Computed values

Compound; Symmetry; Theory; Remark; Result
Mg3Cr2O6; C2/m; r²SCAN+U; -; formation enthalpy -2.7 eV per atom
antiperovskite Fe3RhN; -; r²SCAN+rVV10; -; formation enthalpy -0.2 eV per atom
MoBr2Cl; C2/c; DFT-r2SCAN; -; formation enthalpy -0.8 eV per atom
Na3FeO2; Ibam; DFT-r2SCAN; -; "largest atomic magnetic moment 2.55 μ_B; magnetization 0.00 T; magnetic energy difference ΔE = E_other − EFM (lowest-energy other order) -58 meV per magnetic atom"
NiBr4; P-3m1; DFT-HSE06; -; calculated VBM–CBM gap 1.4 eV
Li3SiBO5; P1; DFT-r2SCAN; -; calculated VBM–CBM gap 6.5 eV
DyCuF6; I4/m; DFT-r2SCAN; 4f moments left out; net magnetization 0.0 μB/atom
RbAuSe; Pmma; DFT-HSE06; -; calculated VBM–CBM gap 2.4 eV